Calculated properties

PET-MAD-S 1.6 (machine-learned potential) predicts that PbAl$_{3}$Ta$_{2}$ (Fmmm) has a Voigt–Reuss–Hill shear modulus of 44.69 GPa, a polycrystalline Young's modulus (Hill) of 115.3 GPa, a polycrystalline Poisson's ratio ν (Hill average) of 0.290, a longitudinal wave velocity of the polycrystalline aggregate of 4.301 km/s, a transverse elastic wave velocity in the polycrystal of 2.337 km/s and a θ$_{D}$ from elastic constants of 277.1 K.
MACE-MPA-0 (machine-learned potential) gives In$_{5}$PtBa (P4/mmm) a Voigt–Reuss–Hill shear modulus of 28.74 GPa, a polycrystalline Young's modulus (Hill) of 72.06 GPa, an elastic stiffness coefficient c$_{11}$ of 93.98 GPa, an elastic stiffness coefficient c$_{12}$ of 29.25 GPa, an elastic stiffness coefficient c$_{13}$ of 30.49 GPa and an elastic stiffness coefficient c$_{33}$ of 72.73 GPa.
SevenNet-l3i5 (machine-learned potential) predicts that HfBa$_{2}$Se$_{4}$ (I4/mmm) has a Voigt–Reuss–Hill shear modulus of 18.51 GPa, a polycrystalline Young's modulus (Hill) of 49.25 GPa, an elastic stiffness coefficient c$_{11}$ of 90.54 GPa, an elastic stiffness coefficient c$_{12}$ of 22.18 GPa, an elastic stiffness coefficient c$_{13}$ of 28.33 GPa and an elastic stiffness coefficient c$_{33}$ of 97.57 GPa.
PET-OMat-S (machine-learned potential) predicts that CuPdZrMg (F$\bar{4}$3m) has a Voigt–Reuss–Hill shear modulus of 32.68 GPa, a polycrystalline Young's modulus (Hill) of 89.12 GPa, an elastic stiffness coefficient c$_{11}$ of 137.2 GPa, an elastic stiffness coefficient c$_{12}$ of 94.48 GPa, an elastic stiffness coefficient c$_{44}$ of 43.47 GPa and a polycrystalline Poisson's ratio ν (Hill average) of 0.363.
PET-OMAD-S (machine-learned potential) gives magnesium selenate (Pmn2$_{1}$) a Voigt–Reuss–Hill shear modulus of 38.95 GPa, a polycrystalline Young's modulus (Hill) of 98.60 GPa, a total energy with respect to the Cmcm structure of 39.78 meV per atom, a polycrystalline Poisson's ratio ν (Hill average) of 0.266, a longitudinal wave velocity of the polycrystalline aggregate of 5.589 km/s and a transverse elastic wave velocity in the polycrystal of 3.157 km/s.
GGA-PBEsol gives TiSi$_{4}$C$_{5}$ (P3m1) a Voigt–Reuss–Hill shear modulus of 102.9 GPa, a polycrystalline Young's modulus (Hill) of 265.0 GPa, an elastic stiffness coefficient c$_{11}$ of 427.8 GPa, an elastic stiffness coefficient c$_{12}$ of 111.8 GPa and an elastic stiffness coefficient c$_{13}$ of 89.13 GPa.
HSE gives La3As2P (P-3m1) a Voigt–Reuss–Hill shear modulus of 46.64 GPa, a polycrystalline Young's modulus (Hill) of 115.2 GPa, an elastic stiffness coefficient c$_{11}$ of 131.2 GPa, an elastic stiffness coefficient c$_{12}$ of 37.48 GPa, an elastic stiffness coefficient c$_{13}$ of 48.70 GPa and an elastic stiffness coefficient c$_{33}$ of 119.2 GPa.
MACE-MPA-0 (machine-learned potential) predicts that TiV2Rh9 (P-3m1) has a Voigt–Reuss–Hill shear modulus of 135.3 GPa, a polycrystalline Young's modulus (Hill) of 343.7 GPa, a frequency of the highest optical mode at Γ in the computed cell of 241.2 cm-1, a mixing enthalpy with respect to Pm$\bar{3}$m TiRh$_{3}$ and Pm$\bar{3}$m VRh$_{3}$ of 1.778 meV per atom, a polycrystalline Poisson's ratio ν (Hill average) of 0.270 and a longitudinal wave velocity of the polycrystalline aggregate of 6.371 km/s.